DFT results

Calculations on a vacancy on the O sublattice neighboring Al replacing Zr in baddeleyite (ZrO2) (charge +2, spin 1/2, on the O site with 3 Zr at a mean 2.09 Å, about C1 symmetry, nucleus: Zr with 6 O at 2.02 to 2.22 Å, 2.15 Å from the atom with the most spin) with HSE yield a quadrupole coupling eQVzz/h of ⁹¹Zr of -68.0 MHz, a field-gradient asymmetry η of 0.32, a net spin on the atom (in its Voronoi cell) of -0.015 electrons, a net s spin on the atom (in its PAW sphere) of -0.003 electrons, a net p spin on the atom (in its PAW sphere) of -0.001 electrons and a net d spin on the atom (in its PAW sphere) of -0.011 electrons.